First-principles data

Task: estimate the DFT (r2SCAN) result for P on Ge's site in rutile GeO2 (space group P42/mnm).
Answer: Bader charge on P for defect charge state q = +1 3.74 e

Q: What does CCSD(T)//PBE0-D3(BJ) give for the gas-phase reaction Mg(SMe)2 → Mg(SMe) + SMe (remark: not checked against measurements)?
A: The reaction enthalpy for bond cleavage at 298 K is 308.7 kJ/mol.

Q: What does r2SCAN on r2SCAN+rVV10 geometries give for the reaction Al-O + NH3 → Al-NH2 + H-O of one molecule with one Al-O bond in amorphous Al2O3 (at the bond with the lowest transition state found) (remark: barely checked against measurements; a learned potential made the glass; probably about 0.2 eV too low, to judge by coupled cluster on molecules; the search is unsure in glasses with a metal; the molecule may have easier ways to react)?
A: The activation energy E$_{a}$ from the lowest-energy pre-reaction state at the bond is 0.82 eV.

Task: estimate the B3LYP-D4/C-PCM result for the aqueous oxidation of the Ge-Si bond of GeH2(SiH3)-SiH3 (a cluster model of SiGe) by HO2⁻ (3 further explicit waters, etchant at 1 mol/L, multistep oxidation) (remark: this method missed its lab check; ωB97M-V's barriers for Ge and SiGe are far above those from measured etch rates).
Answer: Gibbs free energy at 25 °C of the upper point relative to the lower point (points taken from the ωB97M-V barrier) 51.7 kJ/mol